Calculated properties

At the r²SCAN level, Sc2Te2Se (#119) (remark: doubtful: it includes the strain energy of another functional's geometry) shows a formation energy of -1.3 eV/atom.

At the LDA level, Li2TaNbO6 (#146) shows a calculated band gap of 3.5 eV.

At the r²SCAN level, HfZrWC (P-6m2) (-2% uniaxial strain along [0001]) shows a mean lateral strain ε_lat of 0.497 %.

According to MS2, eta carbide (Fe2C) (ferromagnetic (001) planes stacked antiferromagnetically) has a net magnetization of 0.0 μ_B/atom. Experimentally, Fe2C (ε) has a saturation moment per atom of 1.15 μB.

According to PBE, trigonal Te (P3221) has a polycrystalline shear modulus in the Voigt-Reuss-Hill approximation of 14.74 GPa, an E_Hill of 35.74 GPa, an elastic constant C11 of 28.81 GPa, an elastic constant C12 of 6.94 GPa and an elastic constant C13 of 19.64 GPa. Experiment gives it a shear modulus of 16 GPa (trigonal), a Young's modulus of 41 GPa, a C11 of 34.4 GPa (trigonal, single crystal, 298 K), a C12 of 9.1 GPa (single crystal) and a C13 of 24.9 GPa (trigonal, single crystal, 298 K).

At the r²SCAN level, HfTaNb2N4 (P-6m2) (P-6m2 order with 20% unlike pairs) shows a calculated band gap of 0.0 eV.

According to r²SCAN, niobium phosphide (#225) (remark: doubtful: it includes the strain energy of another functional's geometry) has an energy difference ΔE with respect to the I41md phase of 411.1 meV per atom.

According to PBE, SnGe2SeTe2 (#44) (+2.4% equibiaxial strain in (001)) has an a of 4.316 Å, a b of 6.229 Å, a c-axis length of 13.06 Å, a crystal density of 5.657 g/cm^3, a mean nearest-neighbour (NN) spacing of 2.848 Å and a shortest Ge–neighbor distance in the first coordination shell of 2.840 Å.